compound, functional, remark, site-to-site standard deviation of the energy difference between the OH configuration with two adjacent trapped electrons and the hydride configuration (q = -1) [eV]
interstitial H in amorphous In-Ga-Zn oxide (In:Ga:Zn = 2:3:1), r2SCAN meta-GGA, "a learned potential made the glass; not checked against measurements; some of its traps are shallow in r2SCAN, and may ionise in a larger cell", 0.35
interstitial H in amorphous In-Ga-Zn-O with an In:Ga:Zn atomic ratio of 1:1:4, HSE06 hybrid DFT, "a learned potential made the glass; not checked against measurements; some of its traps are shallow in r2SCAN, and may ionise in a larger cell", 0.39
interstitial H in amorphous In-Ga-Zn-O with an In:Ga:Zn atomic ratio of 1:1:2, DD-PBE0, "a learned potential made the glass; not checked against measurements; some of its traps are shallow in r2SCAN, and may ionise in a larger cell", 0.35
interstitial H in amorphous In-Ga-Zn-O with an In:Ga:Zn atomic ratio of 3:2:1, HSE06 (relaxed in HSE06), "a learned potential made the glass; not checked against measurements; some of its traps are shallow in r2SCAN, and may ionise in a larger cell", 0.45
H_i in low-density a-InGaZnO₄ (ρ = 5.24 g/cm³), r2SCAN meta-GGA, "a learned potential made the glass; not checked against measurements; some of its traps are shallow in r2SCAN, and may ionise in a larger cell", 0.30
interstitial H in amorphous In-Ga-Zn-O with an In:Ga:Zn atomic ratio of 5:1:6, r2SCAN meta-GGA, "a learned potential made the glass; not checked against measurements; some of its traps are shallow in r2SCAN, and may ionise in a larger cell", 0.44
hydrogen interstitial (H_i) in amorphous In₂O₃, HISS, "a learned potential made the glass; not checked against measurements; some of its traps are shallow in r2SCAN, and may ionise in a larger cell", 0.57
interstitial H in amorphous In-Ga-O with an In/Ga atomic ratio of 2/1, HSE06 (relaxed in HSE06), "a learned potential made the glass; not checked against measurements; some of its traps are shallow in r2SCAN, and may ionise in a larger cell", 0.47
interstitial H in amorphous In-Ga-Zn-O with an In:Ga:Zn atomic ratio of 1:4:1, HSE06 hybrid DFT, "a learned potential made the glass; not checked against measurements; some of its traps are shallow in r2SCAN, and may ionise in a larger cell", 0.53
interstitial H in amorphous In-Ga-Zn-O with an In:Ga:Zn atomic ratio of 2:1:2, HISS, "a learned potential made the glass; not checked against measurements; some of its traps are shallow in r2SCAN, and may ionise in a larger cell", 0.37
interstitial H in amorphous In-Ga-Zn-O with an In:Ga:Zn atomic ratio of 1:2:1, r2SCAN meta-GGA, "a learned potential made the glass; not checked against measurements; some of its traps are shallow in r2SCAN, and may ionise in a larger cell", 0.31
interstitial H in amorphous In-Ga-Zn-O with an In:Ga:Zn atomic ratio of 2:1:1, HISS, "a learned potential made the glass; not checked against measurements; some of its traps are shallow in r2SCAN, and may ionise in a larger cell", 0.49